Simulation summary

Formula; Case; Method; Remark; Transition-state energy (relative to the separated reactants) [eV]; Activation barrier (from the adsorbed state) [eV]; Shift of the transition-state energy by the inhibitor (inhibited less uninhibited surface, each at its best site) [eV]
bare Mo(110); "reaction Hf(NMe2)4 → C8H23HfN4* + H* (by C-H scission; Hf(NMe2)4 = tetrakis(dimethylamido)hafnium) at a full inhibitor layer of pyridine (bound by pyridine → C5H4N* + ½ H2; 4.6 per nm²), 1.54 nm² cell"; rev-vdW-DF2//r2SCAN+rVV10; not checked against measurements; 1.63; 2.23; 4.45